DFT results

formula	symmetry	theory	result
M'-lutetium orthotantalate	-	GW (G0W0@r2SCAN)	calculated minimum direct energy gap 6.71 eV; quasiparticle renormalization factor Z at the VBM 0.78; QP weight at the CBM 0.82; calculated E_gap with SO coupling 6.26 eV; calculated direct band gap with SOC 6.57 eV
Ba3SiI2	Fddd	HSE06	calculated minimum direct energy gap 0.58 eV; calculated E_gap with SO coupling 0.57 eV; calculated direct band gap with SOC 0.57 eV